Computed values

a free-standing (100) film of 8 cation layers cut from tetragonal (P42/nmc) Hf0.5Zr0.5O2, indexed on a 3.6 × 3.6 × 5.2 Å cell, Hf and Zr in alternate planes, with 1 HCl taken up on each face per 37 Å² cell by r2SCAN on r2SCAN+rVV10 geometries (remark: not checked against measurements; sensitive to the arrangement of H) -> absolute difference in E_vac between the top and bottom surfaces 0.00 eV
a free-standing (010) film of 6 cation layers cut from non-polar orthorhombic (Pbcn) ZrO2, indexed on a 5.0 × 5.6 × 5.2 Å cell, with 1 H2O taken up on each face per 26 Å² cell by r2SCAN+rVV10 (remark: not checked against measurements; the Pbcn crystal isn't quite a minimum; it may have no barrier to the lower form; sensitive to the arrangement of H; only metastable) -> absolute difference in E_vac between the top and bottom surfaces 0.01 eV